We ran SevenNet-l3i5 (machine-learned potential) on AuAsO3 (C2/m) and found that its bulk modulus B is 100 GPa. We ran r2SCAN+SOC on strontium calcium mercury arsenide (SrCaHgAs2) (Cmc2_1) and found that its calculated direct band gap is 0.475 eV.